Computed values

Calculations on Prussian blue analogue K2NiFe(CN)6 with r²SCAN yield a density of 2.21 g/cm³. With r²SCAN, we obtain for Ba2Rh2Ga3 (C2/m) a reflectance (450 nm) of 45 %, a reflectance (550 nm) of 48 %, a reflectance (633 nm) of 50 % and a reflectance (650 nm) of 51 %. Calculations on Li2MnZrS4 (No. 10) with r²SCAN yield a mean Bader basin volume (Li) of 3.7 Å³, a mean Bader basin volume (Mn) of 11.3 Å³, a mean Bader basin volume (Zr) of 12.3 Å³ and a mean Bader basin volume (S) of 28.0 Å³. Calculations on NaCrW2O8 (No. 13) with r²SCAN+U yield a volume of 11.6 Å³ per atom. With r²SCAN, we obtain for BaSeO4 (P21/c) a calculated band gap of 4.81 eV. With r²SCAN+rVV10, we obtain for AlGeS (No. 166) an elastic constant (C11) of 126 GPa, an elastic constant (C12) of 36.7 GPa, an elastic constant (C13) of 15.7 GPa, an elastic constant (C33) of 44.1 GPa, an elastic constant (C44) of 14.6 GPa and an elastic constant (C14) of -2.0 GPa. Calculations on Rb3Li2HgF9 (No. 164) with HSE yield a calculated least direct gap of 1.57 eV. Calculations on HgC12N6H8Cl2 (P-1) with r²SCAN+rVV10 yield a nearest neighbours (C–H) of 1.08 Å, a nearest neighbours (N–N) of 1.30 Å, a nearest neighbours (C–N) of 1.33 Å and a nearest neighbours (Hg–Cl) of 2.41 Å. With r²SCAN, we obtain for TiMnFe2 (No. 123) a states at the Fermi level per eV per atom of its element (Ti 3d) of 0.46, a states at the Fermi level per eV per atom of its element (Mn 3d) of 0.69 and a states at the Fermi level per eV per atom of its element (Fe 3d) of 1.05. Calculations on CsSmCdTe3 (No. 63) with r²SCAN+rVV10 yield a band centre from the valence band top (filled shells, Te 5s) of -10.40 eV, an electrons per atom (filled shells, Te 5p) of 4.9 and a band centre from the valence band top (filled shells, Te 5p) of -1.72 eV. With r²SCAN, we obtain for ordered AgIn0.5Ga0.5 (No. 160) an energy of formation of 0.05 eV per atom. Calculations on Co3Ga (No. 59) with r²SCAN yield an interband ε2 (3 eV) of 11 and an interband ε2 (5 eV) of 6.1. Calculations on Ti3SiC2 MAX phase with r²SCAN yield a states at the Fermi level per eV per atom of its element (Ti 3d) of 0.59, a states at the Fermi level per eV per atom of its element (Si 3p) of 0.14 and a states at the Fermi level per eV per atom of its element (C 2p) of 0.049. With r²SCAN, we obtain for TiRh5Ga2 (No. 139) an energy of formation of -0.67 eV per atom. With r²SCAN, we obtain for Sr2Ru7O18 (No. 2) a mean Bader charge (Sr) of 1.70 e, a mean Bader charge (Ru) of 2.01 e and a mean Bader charge (O) of -0.97 e. With r²SCAN+rVV10, we obtain for NaLa2AgSe4 (No. 10) an energy above hull of 56 meV/atom, a cohesive energy of 4.66 eV/atom and a density of 5.63 g/cm³.